Relaxed structures from a DFT study of Zr substituting for Rh at the Σ3 (111)[1-10] symmetric tilt grain boundary in CsCl-type RhAl

They can include metastable forms and reference structures, such as a clean host or a free molecule. Learned potentials proposed many of the starting structures, and made any amorphous part.

A periodic cell (Al64Rh63Zr), relaxed in r2SCAN:
128
Lattice="11.9142 0 0 0 11.9142 0 0 0 11.9142" pbc="T T T"
Rh 0.002 2.95 0.004
Rh 2.995 2.991 0.004
Rh 5.958 2.973 0.003
Rh 8.922 2.991 0.004
Rh 0.002 5.954 0.003
Rh 2.978 5.953 0.003
Rh 5.959 5.954 0.003
Rh 8.94 5.954 0.003
Rh 2.995 8.917 0.003
Rh 5.959 8.934 0.003
Rh 8.922 8.916 0.003
Rh 0.001 8.957 0.003
Zr 0.002 11.911 0.003
Rh 2.967 11.912 0.004
Rh 5.959 11.911 0.003
Rh 8.951 11.91 0.003
Al 4.475 1.482 1.489
Al 7.443 1.482 1.489
Al 1.486 4.47 1.488
Al 4.474 4.47 1.492
Al 7.444 4.47 1.492
Al 10.431 4.47 1.488
Al 1.485 7.438 1.488
Al 4.474 7.438 1.492
Al 7.444 7.438 1.492
Al 10.432 7.438 1.488
Al 4.474 10.426 1.489
Al 7.443 10.426 1.489
Al 1.58 1.57 1.582
Al 10.337 1.57 1.582
Al 1.579 10.339 1.581
Al 10.338 10.338 1.581
Rh 0.002 2.991 2.997
Rh 3.005 3 3.006
Rh 5.959 2.977 2.984
Rh 8.913 3 3.007
Rh 0.002 5.954 2.979
Rh 2.982 5.954 2.984
Rh 5.958 5.954 2.981
Rh 8.935 5.954 2.984
Rh 0.001 8.917 2.997
Rh 3.004 8.908 3.006
Rh 5.959 8.931 2.984
Rh 8.913 8.908 3.006
Rh 0.002 11.912 2.968
Rh 2.998 11.911 3
Rh 5.959 11.911 2.98
Rh 8.919 11.911 3
Al 1.487 1.482 4.477
Al 4.474 1.487 4.476
Al 7.443 1.487 4.476
Al 10.43 1.482 4.477
Al 1.49 4.47 4.476
Al 4.477 4.473 4.479
Al 7.44 4.473 4.479
Al 10.427 4.47 4.476
Al 1.49 7.438 4.475
Al 4.477 7.435 4.479
Al 7.44 7.435 4.479
Al 10.427 7.438 4.475
Al 1.487 10.426 4.476
Al 4.474 10.421 4.476
Al 7.443 10.421 4.476
Al 10.431 10.426 4.476
Rh 0.001 2.973 5.96
Rh 2.982 2.977 5.96
Rh 5.958 2.975 5.961
Rh 8.935 2.978 5.961
Rh 0.002 5.954 5.96
Rh 2.98 5.954 5.96
Rh 5.959 5.954 5.96
Rh 8.938 5.954 5.961
Rh 0.002 8.935 5.961
Rh 2.982 8.93 5.96
Rh 5.959 8.933 5.96
Rh 8.935 8.93 5.961
Rh 0.002 11.911 5.96
Rh 2.978 11.911 5.96
Rh 5.959 11.911 5.96
Rh 8.939 11.911 5.961
Al 1.487 1.482 7.445
Al 4.474 1.487 7.445
Al 7.443 1.487 7.445
Al 10.431 1.482 7.445
Al 1.49 4.47 7.446
Al 4.477 4.473 7.442
Al 7.44 4.473 7.442
Al 10.427 4.47 7.446
Al 1.49 7.438 7.445
Al 4.477 7.435 7.442
Al 7.44 7.435 7.442
Al 10.427 7.438 7.445
Al 1.487 10.426 7.444
Al 4.474 10.421 7.445
Al 7.443 10.421 7.445
Al 10.431 10.426 7.444
Rh 0.002 2.991 8.924
Rh 3.005 3 8.915
Rh 5.959 2.977 8.937
Rh 8.913 3 8.915
Rh 0.001 5.954 8.942
Rh 2.982 5.954 8.937
Rh 5.959 5.954 8.94
Rh 8.935 5.954 8.937
Rh 0.001 8.917 8.924
Rh 3.004 8.907 8.914
Rh 5.958 8.93 8.937
Rh 8.912 8.908 8.915
Rh 2.998 11.911 8.921
Rh 5.958 11.911 8.941
Rh 8.919 11.911 8.921
Rh 0.001 11.91 8.954
Al 1.58 1.569 10.34
Al 10.338 1.569 10.34
Al 1.58 10.338 10.339
Al 10.337 10.337 10.339
Al 4.475 1.482 10.432
Al 7.443 1.482 10.432
Al 1.486 4.47 10.433
Al 4.474 4.47 10.429
Al 7.444 4.47 10.429
Al 10.432 4.47 10.433
Al 1.486 7.438 10.433
Al 4.473 7.438 10.429
Al 7.443 7.438 10.429
Al 10.432 7.438 10.433
Al 4.474 10.425 10.432
Al 7.442 10.425 10.432

A periodic cell (Al56Rh55Zr), relaxed in r2SCAN with the first 20 atoms held:
112
Lattice="8.4246 0 0 4.2123 7.2959 0 0 0 24.8671" pbc="T T T"
Rh 2.106 1.216 0
Rh 6.318 1.216 0
Rh 4.212 4.864 0
Rh 8.425 4.864 0
Al 0 0 1.223
Al 4.212 0 1.223
Al 2.106 3.648 1.223
Al 6.318 3.648 1.223
Rh 4.212 2.432 1.934
Rh 8.425 2.432 1.934
Rh 6.318 6.08 1.934
Rh 10.531 6.08 1.934
Rh 4.212 2.432 22.933
Rh 8.425 2.432 22.933
Rh 6.318 6.08 22.933
Rh 10.531 6.08 22.933
Al 0 0 23.644
Al 4.212 0 23.644
Al 2.106 3.648 23.644
Al 6.318 3.648 23.644
Al 2.106 1.215 2.7
Al 6.319 1.215 2.7
Al 4.212 4.864 2.7
Al 8.424 4.864 2.696
Rh 2.106 3.647 3.665
Rh 6.319 3.647 3.665
Rh 4.212 7.295 3.666
Rh 8.425 7.294 3.665
Al 4.212 2.43 4.453
Al 8.425 2.429 4.464
Al 6.317 6.079 4.464
Al 10.532 6.079 4.464
Rh 2.106 1.214 5.336
Rh 6.319 1.214 5.336
Rh 4.212 4.861 5.336
Rh 8.425 4.862 5.332
Al 2.104 3.646 6.192
Al 6.321 3.646 6.192
Al 4.212 7.293 6.195
Al 8.425 7.291 6.191
Rh 4.213 2.429 7.023
Rh 8.425 2.429 7.044
Rh 6.319 6.075 7.043
Rh 10.53 6.075 7.043
Al 2.101 1.208 7.924
Al 6.324 1.208 7.924
Al 4.212 4.866 7.925
Al 8.425 4.859 7.896
Rh 2.104 3.644 8.717
Rh 6.321 3.645 8.717
Rh 4.212 7.292 8.721
Rh 8.424 7.288 8.715
Al 4.213 2.426 9.563
Al 8.425 2.397 9.688
Al 6.292 6.09 9.688
Al 10.558 6.09 9.687
Rh 8.425 4.859 10.398
Rh 2.132 1.225 10.462
Rh 6.294 1.224 10.461
Rh 4.213 4.83 10.461
Al 6.416 3.698 11.187
Al 10.434 3.699 11.186
Al 8.425 7.179 11.184
Al 4.212 7.291 11.194
Zr 4.212 2.432 12.433
Rh 8.424 2.416 12.434
Rh 6.305 6.09 12.434
Rh 10.543 6.09 12.433
Al 6.415 3.699 13.681
Al 10.433 3.699 13.68
Al 8.424 7.18 13.683
Al 4.212 7.291 13.673
Rh 2.13 1.225 14.406
Rh 6.293 1.225 14.406
Rh 4.211 4.831 14.406
Rh 8.424 4.86 14.469
Al 8.424 2.397 15.179
Al 6.291 6.09 15.18
Al 10.556 6.09 15.18
Al 4.212 2.426 15.304
Rh 6.32 3.645 16.15
Rh 4.212 7.292 16.146
Rh 10.527 3.645 16.15
Rh 8.424 7.288 16.151
Al 2.1 1.208 16.943
Al 6.323 1.208 16.943
Al 4.212 4.866 16.942
Al 8.424 4.859 16.971
Rh 4.212 2.429 17.844
Rh 8.424 2.429 17.823
Rh 6.318 6.076 17.824
Rh 10.53 6.076 17.824
Al 6.32 3.646 18.675
Al 10.528 3.646 18.675
Al 4.212 7.293 18.672
Al 8.424 7.291 18.676
Rh 2.106 1.214 19.531
Rh 6.318 1.214 19.531
Rh 4.212 4.862 19.531
Rh 8.424 4.862 19.535
Al 4.212 2.43 20.414
Al 8.424 2.429 20.403
Al 6.317 6.079 20.403
Al 10.532 6.079 20.403
Rh 2.105 3.648 21.202
Rh 6.319 3.647 21.202
Rh 4.212 7.295 21.201
Rh 8.424 7.294 21.202
Al 2.106 1.215 22.167
Al 6.319 1.215 22.167
Al 4.212 4.864 22.167
Al 8.425 4.864 22.171

A periodic cell (Al56Rh55Zr), relaxed in r2SCAN with the first 20 atoms held:
112
Lattice="8.4246 0 0 4.2123 7.2959 0 0 0 24.8671" pbc="T T T"
Rh 2.106 1.216 0
Rh 6.318 1.216 0
Rh 4.212 4.864 0
Rh 8.425 4.864 0
Al 0 0 1.223
Al 4.212 0 1.223
Al 2.106 3.648 1.223
Al 6.318 3.648 1.223
Rh 4.212 2.432 1.934
Rh 8.425 2.432 1.934
Rh 6.318 6.08 1.934
Rh 10.531 6.08 1.934
Rh 4.212 2.432 22.933
Rh 8.425 2.432 22.933
Rh 6.318 6.08 22.933
Rh 10.531 6.08 22.933
Al 0 0 23.644
Al 4.212 0 23.644
Al 2.106 3.648 23.644
Al 6.318 3.648 23.644
Al 2.106 1.215 2.711
Al 6.318 1.216 2.703
Al 4.212 4.863 2.703
Al 8.424 4.863 2.703
Rh 0 -0.001 3.675
Rh 2.106 3.646 3.675
Rh 6.318 3.646 3.675
Rh 8.424 7.295 3.675
Al 4.21 2.429 4.471
Al 8.426 2.429 4.472
Al 6.318 6.08 4.471
Al 10.53 6.078 4.46
Rh 2.106 1.214 5.359
Rh 6.318 1.212 5.351
Rh 4.21 4.863 5.351
Rh 8.426 4.863 5.351
Al 0.006 0 6.213
Al 4.206 0 6.214
Al 2.106 3.638 6.214
Al 6.318 3.644 6.205
Rh 4.203 2.423 7.062
Rh 8.432 2.423 7.063
Rh 6.318 6.086 7.062
Rh 10.53 6.077 7.051
Al 6.318 1.216 7.922
Al 4.215 4.857 7.922
Al 8.421 4.857 7.922
Al 2.106 1.211 8.013
Rh 6.318 3.644 8.729
Rh 0.022 0.007 8.779
Rh 4.189 0.008 8.779
Rh 2.106 3.617 8.78
Al 10.531 6.074 9.573
Al 4.219 2.431 9.672
Al 8.418 2.43 9.674
Al 6.318 6.067 9.672
Rh 6.318 1.247 10.458
Rh 4.243 4.84 10.46
Rh 8.392 4.84 10.458
Al 6.318 3.643 11.208
Al 10.528 3.947 11.21
Al 8.69 7.136 11.209
Al 12.373 7.14 11.208
Zr 2.11 1.209 11.345
Rh 4.228 2.441 12.434
Rh 8.411 2.439 12.432
Rh 6.32 6.054 12.434
Rh 10.533 6.074 12.545
Al 0.022 0.004 13.65
Al 4.193 0.005 13.65
Al 2.108 3.62 13.651
Al 6.32 3.641 13.694
Rh 2.107 1.211 14.35
Rh 6.32 1.221 14.383
Rh 4.224 4.852 14.384
Rh 8.415 4.852 14.384
Al 4.215 2.428 15.173
Al 8.423 2.428 15.173
Al 6.319 6.073 15.172
Al 10.532 6.073 15.179
Rh 0.01 0 16.112
Rh 4.204 0 16.112
Rh 2.107 3.633 16.112
Rh 6.319 3.643 16.136
Al 2.107 1.211 16.944
Al 6.319 1.209 16.926
Al 4.211 4.86 16.926
Al 8.428 4.86 16.926
Rh 4.215 2.429 17.802
Rh 8.423 2.429 17.802
Rh 6.319 6.073 17.802
Rh 10.531 6.076 17.798
Al 2.107 3.645 18.657
Al 6.319 3.644 18.669
Al 4.213 7.293 18.657
Al 8.425 7.293 18.657
Rh 2.107 1.214 19.516
Rh 6.319 1.212 19.513
Rh 4.211 4.863 19.514
Rh 8.427 4.863 19.514
Al 4.213 2.43 20.395
Al 8.424 2.43 20.395
Al 6.319 6.078 20.395
Al 10.531 6.078 20.396
Rh 2.107 3.647 21.193
Rh 6.319 3.647 21.195
Rh 4.212 7.295 21.193
Rh 8.425 7.295 21.193
Al 2.106 1.216 22.163
Al 6.319 1.215 22.16
Al 4.212 4.864 22.161
Al 8.425 4.864 22.161

A slab (Al56Rh55Zr), relaxed in r2SCAN with the first 20 atoms held:
112
Lattice="8.4246 0 0 4.2123 7.2959 0 0 0 36.31" pbc="T T F"
Rh 4.208 2.438 16.63
Rh 8.42 2.438 16.63
Rh 6.314 6.086 16.63
Rh 10.526 6.086 16.63
Al 4.208 0.006 17.323
Al 8.421 0.006 17.323
Al 6.314 3.654 17.323
Al 10.527 3.654 17.323
Rh 2.102 1.222 18.542
Rh 6.314 1.222 18.542
Rh 4.208 4.87 18.542
Rh 8.42 4.87 18.542
Al 4.208 0.006 19.759
Al 8.421 0.006 19.759
Al 6.314 3.654 19.759
Al 10.527 3.654 19.759
Rh 4.208 2.438 20.448
Rh 8.42 2.438 20.448
Rh 6.314 6.086 20.448
Rh 10.526 6.086 20.448
Rh 8.421 2.46 6.523
Rh 6.332 6.076 6.523
Rh 10.508 6.076 6.523
Al 8.42 0.007 7.088
Al 6.325 3.661 7.168
Al 10.516 3.661 7.168
Al 8.42 7.29 7.168
Rh 2.127 1.237 8.083
Rh 6.289 1.237 8.083
Rh 4.208 4.841 8.082
Rh 8.421 4.87 8.118
Al 4.208 2.438 8.775
Al 8.421 2.436 8.903
Al 6.312 6.087 8.903
Al 10.528 6.087 8.903
Rh 4.208 0.019 9.798
Rh 8.42 0.006 9.816
Rh 2.113 3.648 9.798
Rh 6.304 3.648 9.798
Al 2.105 1.224 10.59
Al 6.311 1.224 10.59
Al 4.208 4.865 10.589
Al 8.42 4.87 10.599
Rh 4.208 2.438 11.493
Rh 8.42 2.443 11.501
Rh 6.318 6.084 11.501
Rh 10.523 6.084 11.501
Al 4.208 0.008 12.319
Al 8.42 0.005 12.323
Al 6.312 3.652 12.319
Al 10.529 3.652 12.319
Rh 2.1 1.221 13.198
Rh 6.316 1.221 13.198
Rh 4.208 4.872 13.198
Rh 8.42 4.87 13.206
Al 4.208 2.438 14.065
Al 8.42 2.437 14.075
Al 6.314 6.085 14.075
Al 10.526 6.085 14.075
Rh 4.208 0.007 14.877
Rh 8.42 0.005 14.878
Rh 6.313 3.653 14.877
Rh 10.528 3.653 14.877
Al 2.102 1.222 15.832
Al 6.314 1.222 15.832
Al 4.208 4.87 15.832
Al 8.42 4.87 15.834
Al 2.1 1.221 21.245
Al 6.315 1.221 21.245
Al 4.208 4.871 21.244
Al 8.42 4.87 21.233
Rh 4.208 0.001 22.207
Rh 8.42 0.005 22.206
Rh 6.317 3.655 22.207
Rh 10.523 3.655 22.207
Al 4.208 2.437 22.979
Al 8.42 2.431 23.01
Al 6.309 6.087 23.01
Al 10.531 6.087 23.01
Rh 2.099 1.219 23.886
Rh 6.317 1.219 23.886
Rh 4.207 4.871 23.885
Rh 8.42 4.868 23.876
Al 4.207 0.002 24.756
Al 8.42 0.003 24.761
Al 6.315 3.652 24.756
Al 10.524 3.652 24.756
Rh 4.207 2.435 25.533
Rh 8.42 2.424 25.607
Rh 6.304 6.088 25.606
Rh 10.535 6.088 25.606
Al 8.42 4.867 26.41
Al 2.098 1.216 26.511
Al 6.316 1.216 26.511
Al 4.207 4.871 26.511
Rh 4.207 0.003 27.275
Rh 8.42 0.004 27.32
Rh 6.313 3.649 27.276
Rh 10.526 3.649 27.276
Al 4.207 2.434 28.003
Al 8.419 2.39 28.311
Al 6.274 6.104 28.308
Al 10.565 6.104 28.308
Rh 8.419 4.867 28.854
Rh 2.204 1.278 29.111
Rh 6.21 1.278 29.111
Rh 4.207 4.751 29.107
Al 8.419 0.001 29.842
Al 6.536 3.778 29.885
Al 10.303 3.778 29.884
Al 8.419 7.043 29.877
Zr 4.207 2.436 30.75

A slab (Al56Rh55Zr), relaxed in r2SCAN with the first 20 atoms held:
112
Lattice="8.4246 0 0 4.2123 7.2959 0 0 0 36.31" pbc="T T F"
Rh 4.208 2.438 16.63
Rh 8.42 2.438 16.63
Rh 6.314 6.086 16.63
Rh 10.526 6.086 16.63
Al 4.208 0.006 17.323
Al 8.421 0.006 17.323
Al 6.314 3.654 17.323
Al 10.527 3.654 17.323
Rh 2.102 1.222 18.542
Rh 6.314 1.222 18.542
Rh 4.208 4.87 18.542
Rh 8.42 4.87 18.542
Al 4.208 0.006 19.759
Al 8.421 0.006 19.759
Al 6.314 3.654 19.759
Al 10.527 3.654 19.759
Rh 4.208 2.438 20.448
Rh 8.42 2.438 20.448
Rh 6.314 6.086 20.448
Rh 10.526 6.086 20.448
Rh 10.526 6.083 6.291
Rh 4.114 2.381 6.543
Rh 8.514 2.381 6.543
Rh 6.314 6.19 6.54
Al 10.526 3.874 6.995
Al 8.613 7.187 7
Al 12.439 7.187 7
Al 6.314 3.651 7.201
Zr 2.102 1.219 7.646
Rh 6.314 1.234 8.054
Rh 4.22 4.859 8.053
Rh 8.408 4.859 8.053
Al 10.526 6.083 8.832
Al 4.28 2.476 8.96
Al 8.348 2.476 8.96
Al 6.314 6 8.959
Rh 0.017 0.016 9.751
Rh 4.187 0.016 9.751
Rh 2.102 3.628 9.752
Rh 6.314 3.652 9.843
Al 2.102 1.22 10.601
Al 6.314 1.188 10.593
Al 4.18 4.884 10.593
Al 8.448 4.884 10.593
Rh 4.207 2.436 11.506
Rh 8.421 2.436 11.506
Rh 6.314 6.085 11.506
Rh 10.526 6.084 11.49
Al 4.21 0.003 12.307
Al 8.418 0.003 12.307
Al 6.314 3.652 12.348
Al 10.526 3.656 12.307
Rh 2.102 1.222 13.199
Rh 6.314 1.222 13.196
Rh 4.208 4.869 13.196
Rh 8.42 4.869 13.196
Al 4.207 2.436 14.082
Al 8.421 2.436 14.082
Al 6.314 6.086 14.081
Al 10.526 6.085 14.072
Rh 4.209 0.005 14.873
Rh 8.419 0.005 14.873
Rh 6.314 3.653 14.88
Rh 10.526 3.655 14.873
Al 2.102 1.222 15.838
Al 6.314 1.22 15.837
Al 4.207 4.87 15.837
Al 8.421 4.87 15.837
Al 2.102 1.222 21.248
Al 6.314 1.222 21.247
Al 4.208 4.87 21.248
Al 8.42 4.87 21.248
Rh 4.208 0.005 22.202
Rh 8.42 0.005 22.202
Rh 6.314 3.653 22.202
Rh 10.526 3.653 22.201
Al 4.208 2.438 23.013
Al 8.42 2.438 23.013
Al 6.314 6.085 23.013
Al 10.526 6.085 23.013
Rh 2.102 1.222 23.877
Rh 6.314 1.222 23.877
Rh 4.208 4.87 23.877
Rh 8.42 4.87 23.877
Al 4.208 0.006 24.753
Al 8.42 0.006 24.753
Al 6.314 3.654 24.753
Al 10.526 3.654 24.753
Rh 4.208 2.438 25.588
Rh 8.42 2.438 25.588
Rh 6.314 6.086 25.588
Rh 10.526 6.086 25.588
Al 2.102 1.222 26.475
Al 6.314 1.222 26.475
Al 4.208 4.87 26.475
Al 8.42 4.87 26.475
Rh 4.208 0.007 27.26
Rh 8.42 0.007 27.26
Rh 6.314 3.655 27.26
Rh 10.526 3.655 27.26
Al 4.208 2.439 28.316
Al 8.42 2.439 28.316
Al 6.314 6.087 28.316
Al 10.526 6.087 28.317
Rh 2.101 1.223 28.96
Rh 6.314 1.223 28.96
Rh 4.208 4.871 28.96
Rh 8.42 4.871 28.96
Al 4.208 0.006 29.818
Al 8.42 0.006 29.818
Al 6.314 3.654 29.818
Al 10.526 3.654 29.818

A slab (Al56Rh55Zr), relaxed in r2SCAN with the first 20 atoms held:
112
Lattice="8.4246 0 0 4.2123 7.2959 0 0 0 36.31" pbc="T T F"
Rh 4.208 2.438 16.63
Rh 8.42 2.438 16.63
Rh 6.314 6.086 16.63
Rh 10.526 6.086 16.63
Al 4.208 0.006 17.323
Al 8.421 0.006 17.323
Al 6.314 3.654 17.323
Al 10.527 3.654 17.323
Rh 2.102 1.222 18.542
Rh 6.314 1.222 18.542
Rh 4.208 4.87 18.542
Rh 8.42 4.87 18.542
Al 4.208 0.006 19.759
Al 8.421 0.006 19.759
Al 6.314 3.654 19.759
Al 10.527 3.654 19.759
Rh 4.208 2.438 20.448
Rh 8.42 2.438 20.448
Rh 6.314 6.086 20.448
Rh 10.526 6.086 20.448
Zr 4.207 2.435 6.269
Rh 8.42 2.395 6.481
Rh 6.278 6.104 6.482
Rh 10.562 6.104 6.481
Al 8.42 0.003 7.139
Al 6.515 3.767 7.155
Al 10.325 3.768 7.155
Al 8.42 7.066 7.155
Rh 2.266 1.314 7.947
Rh 6.15 1.314 7.948
Rh 4.208 4.678 7.947
Rh 8.42 4.866 8.174
Al 8.42 2.375 8.867
Al 6.262 6.112 8.867
Al 10.578 6.112 8.867
Al 4.208 2.435 9.057
Rh 4.208 0 9.794
Rh 8.42 0.004 9.777
Rh 6.317 3.653 9.795
Rh 10.523 3.653 9.795
Al 2.102 1.219 10.561
Al 6.314 1.219 10.562
Al 4.208 4.867 10.561
Al 8.42 4.867 10.639
Rh 4.208 2.436 11.54
Rh 8.42 2.431 11.487
Rh 6.309 6.086 11.487
Rh 10.53 6.086 11.487
Al 4.208 0 12.32
Al 8.42 0.004 12.321
Al 6.317 3.653 12.321
Al 10.523 3.653 12.321
Rh 2.099 1.219 13.194
Rh 6.316 1.219 13.194
Rh 4.208 4.872 13.194
Rh 8.42 4.869 13.206
Al 4.208 2.437 14.094
Al 8.42 2.433 14.072
Al 6.311 6.086 14.072
Al 10.529 6.086 14.072
Rh 4.208 0.004 14.875
Rh 8.42 0.005 14.876
Rh 6.315 3.654 14.875
Rh 10.525 3.654 14.875
Al 2.101 1.221 15.834
Al 6.315 1.221 15.834
Al 4.208 4.87 15.834
Al 8.42 4.869 15.843
Al 2.102 1.222 21.247
Al 6.314 1.222 21.247
Al 4.208 4.87 21.247
Al 8.42 4.87 21.248
Rh 4.208 0.006 22.201
Rh 8.42 0.005 22.201
Rh 6.314 3.653 22.201
Rh 10.526 3.653 22.201
Al 4.208 2.438 23.013
Al 8.42 2.438 23.013
Al 6.314 6.085 23.013
Al 10.526 6.085 23.013
Rh 2.102 1.222 23.877
Rh 6.314 1.222 23.877
Rh 4.208 4.87 23.877
Rh 8.42 4.87 23.877
Al 4.208 0.006 24.753
Al 8.42 0.006 24.753
Al 6.314 3.654 24.753
Al 10.526 3.654 24.753
Rh 4.208 2.438 25.588
Rh 8.42 2.438 25.588
Rh 6.314 6.086 25.588
Rh 10.526 6.086 25.588
Al 2.102 1.222 26.475
Al 6.314 1.222 26.475
Al 4.208 4.87 26.475
Al 8.42 4.87 26.475
Rh 4.208 0.007 27.259
Rh 8.42 0.007 27.259
Rh 6.314 3.655 27.26
Rh 10.526 3.655 27.26
Al 4.208 2.439 28.317
Al 8.42 2.439 28.316
Al 6.314 6.087 28.316
Al 10.526 6.087 28.316
Rh 2.102 1.223 28.96
Rh 6.314 1.223 28.96
Rh 4.208 4.871 28.96
Rh 8.42 4.871 28.96
Al 4.208 0.006 29.818
Al 8.42 0.006 29.818
Al 6.314 3.654 29.818
Al 10.526 3.654 29.818
